Relaxed structures from a DFT study of the (20-25)[1-210] symmetric tilt grain boundary in hcp Ti

They can include metastable forms and reference structures, such as a clean host or a free molecule. Learned potentials proposed many of the starting structures, and made any amorphous part.

One form of the boundary (Ti68), relaxed in r2SCAN:
68
Lattice="2.9357 0 0 -1.4679 15.737 0 0 0 25.5631" pbc="T T T"
Ti 2.292 0.977 0.056
Ti 0.87 5.738 0.747
Ti 0.87 9.999 0.76
Ti -0.644 14.76 1.451
Ti 0.842 2.947 1.644
Ti -0.578 7.888 2.119
Ti -0.631 12.113 2.251
Ti 2.312 0.964 3.113
Ti 2.326 4.994 3.066
Ti 0.802 10.02 3.513
Ti 0.788 14.153 3.955
Ti 0.971 7.09 4.373
Ti 0.877 2.989 4.551
Ti -0.715 12.092 5.078
Ti 0.763 0.318 5.707
Ti -0.638 9.191 5.699
Ti -0.344 5.117 5.862
Ti 2.202 2.459 7.144
Ti 0.734 7.276 7.144
Ti 0.734 11.114 7.144
Ti 0.734 13.936 7.144
Ti 1.812 5.117 8.427
Ti 0.705 0.318 8.581
Ti -0.829 9.191 8.59
Ti -0.752 12.092 9.21
Ti 0.591 2.989 9.738
Ti 0.497 7.09 9.916
Ti 0.68 14.153 10.334
Ti 0.666 10.02 10.776
Ti 2.091 0.964 11.176
Ti 2.078 4.994 11.222
Ti -0.837 12.113 12.037
Ti 2.046 7.888 12.17
Ti 0.626 2.947 12.644
Ti -0.824 14.76 12.837
Ti 0.598 5.738 13.542
Ti 0.598 9.999 13.529
Ti 2.112 0.977 14.233
Ti 0.626 12.79 14.426
Ti 2.046 7.849 14.901
Ti 2.099 3.624 15.033
Ti -0.858 10.743 15.848
Ti -0.844 14.773 15.894
Ti 0.666 5.717 16.294
Ti 0.68 1.584 16.737
Ti 0.497 8.647 17.154
Ti 0.591 12.748 17.333
Ti 2.183 3.645 17.86
Ti 2.106 6.546 18.48
Ti 0.705 15.419 18.489
Ti 1.812 10.62 18.643
Ti 0.734 1.801 19.926
Ti 0.734 4.623 19.926
Ti 0.734 8.461 19.926
Ti -0.734 13.277 19.926
Ti -0.344 10.62 21.208
Ti 2.297 6.546 21.371
Ti 0.763 15.419 21.363
Ti 2.22 3.645 21.992
Ti 0.877 12.748 22.519
Ti 0.971 8.647 22.698
Ti 0.788 1.584 23.115
Ti 0.802 5.717 23.558
Ti -0.61 10.743 24.004
Ti -0.623 14.773 23.958
Ti 2.304 3.624 24.819
Ti -0.578 7.849 24.951
Ti 0.842 12.79 25.426

One form of the boundary (Ti68), relaxed in r2SCAN:
68
Lattice="2.9357 0 0 -1.4679 15.737 0 0 0 25.6699" pbc="T T T"
Ti 1.469 10.811 0.129
Ti 1.47 0.039 0.592
Ti 1.469 4.239 0.771
Ti 0 8.829 1.609
Ti 0.001 12.838 1.556
Ti 0.001 2.15 2.043
Ti 0 6.285 2.466
Ti 1.47 14.993 2.858
Ti 1.469 10.828 3.063
Ti 1.468 4.231 3.599
Ti 1.468 1.316 4.243
Ti 1.468 8.191 4.227
Ti 0.004 13.059 4.268
Ti 0 3.251 5.67
Ti 0 6.074 5.67
Ti 0 10.331 5.67
Ti 1.468 15.09 5.67
Ti 1.468 1.316 7.098
Ti 1.468 8.191 7.114
Ti -0.004 13.059 7.073
Ti 1.468 4.231 7.742
Ti 1.467 10.828 8.278
Ti 1.465 14.993 8.483
Ti 0 6.285 8.875
Ti -0.001 2.15 9.298
Ti 0 8.829 9.732
Ti -0.001 12.838 9.785
Ti 1.466 4.239 10.57
Ti 1.466 0.039 10.748
Ti 1.467 10.811 11.212
Ti 1.467 6.891 11.389
Ti -0.002 2.142 12.076
Ti 1.466 13.595 12.1
Ti 0 8.846 12.787
Ti -0.001 4.926 12.964
Ti -0.002 15.698 13.427
Ti -0.001 11.498 13.606
Ti 1.466 2.899 14.391
Ti 1.467 6.908 14.444
Ti 1.467 13.587 14.878
Ti 1.467 9.452 15.301
Ti -0.003 0.744 15.693
Ti -0.001 4.909 15.897
Ti 0 11.506 16.434
Ti 1.464 2.678 17.103
Ti 0 7.546 17.062
Ti 0 14.421 17.077
Ti 0 0.647 18.505
Ti 1.468 5.406 18.505
Ti 1.468 9.663 18.505
Ti 1.468 12.485 18.505
Ti 1.472 2.678 19.908
Ti 0 7.546 19.949
Ti 0 14.421 19.933
Ti 0 11.506 20.577
Ti 0.001 4.909 21.113
Ti 0.003 0.744 21.318
Ti 1.468 9.452 21.71
Ti 1.469 13.587 22.133
Ti 1.469 2.899 22.62
Ti 1.468 6.908 22.567
Ti 0.001 11.498 23.404
Ti 0.002 15.698 23.583
Ti 0.001 4.926 24.047
Ti 0 8.846 24.224
Ti 0.002 2.142 24.934
Ti 1.47 13.595 24.911
Ti 1.468 6.891 25.622

One form of the boundary (Ti68), relaxed in r2SCAN:
68
Lattice="2.9357 0 0 -1.4679 15.737 0 0 0 25.5906" pbc="T T T"
Ti 1.468 12.904 0.445
Ti 1.468 8.842 0.521
Ti 1.468 2.155 0.904
Ti 1.468 6.296 1.341
Ti 0 15.044 1.742
Ti 0 10.861 1.986
Ti 0 4.236 2.448
Ti 0 1.318 3.117
Ti 0 8.183 3.109
Ti 1.468 12.993 3.239
Ti 1.468 3.3 4.522
Ti 1.468 6.086 4.533
Ti 1.468 10.394 4.52
Ti 0 15.154 4.563
Ti 0 12.663 5.614
Ti 0 1.42 5.964
Ti 0 8.161 5.975
Ti 0 4.252 6.62
Ti 0 10.759 7.234
Ti 0 15.083 7.337
Ti 1.468 6.288 7.724
Ti 1.468 2.159 8.193
Ti 1.468 12.911 8.548
Ti 1.468 8.796 8.614
Ti 0 4.239 9.451
Ti 1.468 15.712 9.547
Ti 0 10.829 10.045
Ti 0 6.862 10.268
Ti 1.468 2.121 10.945
Ti 0 13.581 10.909
Ti 1.468 8.841 11.632
Ti 1.468 4.898 11.855
Ti 1.468 15.703 12.297
Ti 1.468 11.483 12.433
Ti 0 2.833 13.24
Ti 0 6.895 13.316
Ti 0 13.582 13.699
Ti 0 9.441 14.136
Ti 1.468 0.693 14.537
Ti 1.468 4.876 14.781
Ti 1.468 11.501 15.244
Ti 1.468 7.554 15.905
Ti 1.468 14.419 15.912
Ti 0 2.744 16.034
Ti 0 5.343 17.316
Ti 0 9.651 17.328
Ti 0 12.437 17.317
Ti 1.468 0.583 17.358
Ti 1.468 3.074 18.41
Ti 1.468 7.576 18.77
Ti 1.468 14.317 18.759
Ti 1.468 11.485 19.415
Ti 1.468 4.978 20.029
Ti 1.468 0.654 20.132
Ti 0 9.449 20.519
Ti 0 13.578 20.988
Ti 0 2.826 21.343
Ti 0 6.941 21.41
Ti 1.468 11.498 22.247
Ti 0 0.025 22.343
Ti 1.468 4.908 22.841
Ti 1.468 8.875 23.063
Ti 1.468 2.156 23.704
Ti 0 13.616 23.74
Ti 0 6.896 24.428
Ti 0 10.839 24.65
Ti 0 0.034 25.092
Ti 0 4.254 25.228

The cleaved cell (Ti68, net moment 1.9 μB), relaxed in r2SCAN:
68
Lattice="2.9357 0 0 -1.4679 15.737 0 0 0 38.6699" pbc="T T F"
Ti 1.471 1.209 7.009
Ti 0.003 13.268 7.063
Ti 1.471 7.949 7.737
Ti 1.471 4.073 7.781
Ti 1.471 10.883 8.396
Ti 1.471 15.098 8.526
Ti 0.003 2.117 9.206
Ti 0.003 6.124 9.264
Ti 0.003 12.866 9.769
Ti 0.003 8.868 9.887
Ti 1.471 4.117 10.688
Ti 1.471 0.051 10.786
Ti 1.471 10.91 11.31
Ti 1.471 6.878 11.544
Ti 0.003 2.119 12.147
Ti 1.471 13.634 12.146
Ti 0.003 8.907 12.925
Ti 0.003 4.912 13.054
Ti 0.003 15.7 13.489
Ti 0.003 11.543 13.701
Ti 1.471 2.903 14.469
Ti 1.471 6.914 14.542
Ti 1.471 13.622 14.954
Ti 1.471 9.47 15.397
Ti 0.003 0.753 15.77
Ti 0.003 4.908 15.99
Ti 0.003 11.543 16.517
Ti 0.003 7.548 17.149
Ti 1.471 2.68 17.185
Ti 0.003 14.441 17.165
Ti 0.003 0.659 18.594
Ti 1.471 5.401 18.602
Ti 1.471 9.677 18.587
Ti 1.471 12.502 18.59
Ti 1.471 2.684 19.999
Ti 0.003 7.549 20.024
Ti 0.003 14.439 20.025
Ti 0.003 11.549 20.667
Ti 0.003 4.898 21.205
Ti 0.003 0.763 21.417
Ti 1.471 9.47 21.753
Ti 1.471 13.638 22.238
Ti 1.471 6.928 22.622
Ti 1.471 2.879 22.742
Ti 0.003 11.555 23.472
Ti 0.003 15.719 23.711
Ti 0.003 4.929 24.11
Ti 0.003 8.903 24.247
Ti 1.471 13.652 25.04
Ti 0.003 2.087 25.074
Ti 1.471 6.897 25.636
Ti 1.471 10.953 25.843
Ti 1.471 0.011 26.503
Ti 1.471 4.191 26.475
Ti 0.003 8.9 27.169
Ti 0.003 12.974 27.4
Ti 0.003 2.133 27.843
Ti 0.003 6.156 28.019
Ti 1.471 10.917 28.824
Ti 1.471 14.942 28.884
Ti 1.471 4.154 29.463
Ti 1.471 8.17 29.451
Ti 1.471 1.418 30.106
Ti 0.003 12.972 30.287
Ti 0.003 6.091 30.911
Ti 0.003 10.025 30.975
Ti 1.471 15.361 31.602
Ti 0.003 3.226 31.661

The cleaved cell (Ti68, net moment 6 μB), relaxed in r2SCAN:
68
Lattice="2.9357 0 0 -1.4679 15.737 0 0 0 38.6699" pbc="T T F"
Ti 1.493 12.4 6.848
Ti 0.025 3.391 7.547
Ti 1.493 15.09 7.614
Ti 0.025 10.236 8.157
Ti 0.025 6.154 8.339
Ti 1.493 1.463 9.007
Ti 0.025 13.005 9.045
Ti 1.493 4.186 9.773
Ti 1.493 8.217 9.805
Ti 1.493 15.104 10.402
Ti 1.493 10.885 10.452
Ti 0.025 6.208 11.205
Ti 0.025 2.132 11.321
Ti 0.025 13.021 11.887
Ti 0.025 8.926 12.11
Ti 1.493 4.199 12.733
Ti 1.493 0.05 12.762
Ti 1.493 10.99 13.43
Ti 1.493 6.904 13.608
Ti 0.025 2.123 14.161
Ti 1.493 13.68 14.219
Ti 0.025 8.918 15.008
Ti 0.025 4.929 15.119
Ti 1.493 0.018 15.547
Ti 0.025 11.58 15.8
Ti 1.493 2.897 16.51
Ti 1.493 6.933 16.614
Ti 1.493 13.669 17.021
Ti 1.493 9.489 17.491
Ti 0.025 0.789 17.848
Ti 0.025 4.903 18.033
Ti 0.025 11.575 18.587
Ti 0.025 7.563 19.204
Ti 0.025 14.459 19.239
Ti 1.493 2.711 19.27
Ti 1.493 5.398 20.639
Ti 1.493 9.698 20.644
Ti 0.025 0.674 20.673
Ti 1.493 12.524 20.664
Ti 1.493 2.658 22.091
Ti 0.025 7.55 22.056
Ti 0.025 14.458 22.111
Ti 0.025 11.584 22.739
Ti 0.025 4.881 23.257
Ti 0.025 0.755 23.528
Ti 1.493 9.492 23.786
Ti 1.493 13.664 24.34
Ti 1.493 6.947 24.614
Ti 1.493 2.867 24.843
Ti 0.025 11.579 25.537
Ti 0.025 15.734 25.851
Ti 0.025 4.964 26.101
Ti 0.025 8.926 26.253
Ti 1.493 13.674 27.139
Ti 0.025 2.024 27.198
Ti 1.493 6.91 27.618
Ti 1.493 10.888 27.882
Ti 1.493 4.193 28.426
Ti 0.025 15.718 28.854
Ti 0.025 8.877 29.28
Ti 0.025 12.849 29.356
Ti 0.025 2.28 29.898
Ti 0.025 6.137 29.902
Ti 1.493 10.786 30.775
Ti 1.493 14.622 31.014
Ti 1.493 4.203 31.403
Ti 1.493 7.932 31.467
Ti 1.493 1.136 31.822
